formula  space group  functional  remark  mixing energy relative to GeSi₄C₄Sn and GePb₄C₄Sn in the I-4 structure [meV per atom]
GePb3SiC4Sn  P1  LAK  doubtful: it includes the strain energy of another functional's geometry  26.84